Computed values

With DFT-PBEsol, we obtain for KSbSe2 (R-3m) (remark: doubtful) a harmonic mean of the directional hole effective masses of 1.088 m_e.